Simulation summary

- amorphous SiOCN with 11% H (modelled as Si40O40N18C10H14), reaction Si-O + HBr → Si-Br + H-O of one molecule with one Si-O bond, at one 1.64 Å bond picked as typical, with the attacked Si bonded to 2 O and 2 C, and the leaving O to 2 Si at an angle of 120° to the bond, with the molecule beside it, before it reacts: r2SCAN+rVV10 (remark: the glass is a bond-switching model) distance from the attacked Si to the leaving O 1.64 Å, distance from the attacked Si to the molecule's Br 3.63 Å, distance from the molecule's Br to the transferred H 1.42 Å, distance from the leaving O to the transferred H 2.41 Å